BiMgTaO5 (Pbca) by r2SCAN => energy separation ΔE to the next valence band 0.00 eV